First-principles data

formula  space group  functional  remark  formation energy [eV/atom]
HgZn₄S₄Te  R3m  PET-MAD-S 1.6+D3(BJ) (machine-learned potential)  -  -0.7
RaSrPd₂O₆  P3m1  TM  -  -1.6
Ge3STe2  Cm  GGA-PBEsol  -  -0.1
La₄Se₃SPo₂  Cm  r²SCAN  -  -2.1
Mg₂Zn₂S₃Se  Pm  AM05  -  -1.0
MgGa₂SiN₄  Pmm2  r²SCAN  -  -0.9
YTeO  Cmce  GGA-PBEsol  -  -2.3
Cd₃WN₄  I4̄2m  GGA-PBEsol  -  0.0
NiCuPb₂  P3̄m1  HSE  -  0.1
CrGe₂  P6₂22  LDA  doubtful: it includes the strain energy of another functional's geometry  0.1
LiCa2AgBr6  R3  PBEsol+D3(BJ)  -  -1.9
SrCaMgPAs  Cmc2₁  LDA  -  -1.2
CaPdAg₄  F4̄3m  rSCAN  doubtful: it includes the strain energy of another functional's geometry  -0.2
Sr₂SiGeO₆  Fm3̄m  LDA  doubtful: it includes the strain energy of another functional's geometry  -3.0
Mg₂Hg₂TeSe₃  Fmm2  MS0  -  -0.7
InGa2As2Sb  Cm  GGA-PBEsol  -  -0.2